Simulation summary

1. Li-Ba-Pd compound LiBaPd (space group P4/nmm), (001) surface plane: DFT (r2SCAN) E$_{vac}$ − E$_F$ 2.22 eV
2. Cl2 Cs2 I2 Yb1(114) (space group I4/mmm): r2SCAN+rVV10 (remark: perhaps lowered by a distortion) surface energy per unit area 0.42 J m⁻²
3. AlSb, doped with 10^19.3 cm⁻³ Ge, grown at 900 °C with anion share 0: VASP (PBEsol with hybrid band edges) log₁₀(p/cm⁻³) 19.18, log₁₀ of the solute saturation concentration in cm⁻³ 20.16, dopant supersaturation -0.241 eV
4. B1 PbTe: r2SCAN+rVV10 calculated density 8.13 g/cm^3, E$_{coh}$ 3.29 eV per atom; vs lab value: density 8.164 g/cm³ (rock salt), cohesive energy 465 kJ/mol (heats of formation)